## Fe3GaO4F4 (space group Pm, #6)
r²SCAN+U results
bulk modulus K: 156 GPa

## MgSc2MoO6 (space group R3)
r2SCAN meta-GGA results
bulk modulus K: 183 GPa

## CdSb4S4 (space group P-3m1, #164)
r²SCAN+D4 results
bulk modulus K: 31 GPa

## MgFe9Ga2 (space group P-3m1, #164)
r2SCAN meta-GGA results
bulk modulus K: 154 GPa

## ScSe2 (space group C2/m, #12)
r2SCAN meta-GGA results
bulk modulus K: 44 GPa

## HfMnAs (space group Pnma, #62)
r2SCAN meta-GGA results
bulk modulus K: 134 GPa

## CdMoN2 (space group P63/mmc, #194)
r2SCAN meta-GGA results
bulk modulus K: 226 GPa

## CuCrF8 (space group Cmcm, #63)
r²SCAN+U+rVV10 results
bulk modulus K: 23 GPa